First-principles data

H atom adsorbed on Rh(111) at a CH precoverage of 4.0 nm⁻² (1.01 nm² cell) was studied in rev-vdW-DF2, where its shortest bond from adsorbate H to surface Rh equals 1.84 Å.